Calculated properties

| Compound | Symmetry | Functional | Modulus of rigidity (Hill average) [GPa] | VRH-averaged elastic modulus E [GPa] | Elastic constant C11 [GPa] | Elastic constant C12 [GPa] | Elastic constant C13 [GPa] |
|---|---|---|---|---|---|---|---|
| Li1 Na2 S4 Ta1 | P4̄2m, #111 | LDA | 4.38 | 11.60 | 28.22 | 2.79 | 2.06 |